half-Heusler ZrPdSn, +2% biaxial strain in the (111) plane by HSE06 -> calculated band gap 0.47 eV
ferroelectric lithium niobate by PBEsol -> formation energy -2.68 eV per atom; vs expt.: formation enthalpy -1365.2 kJ/mol (hexagonal, 298 K)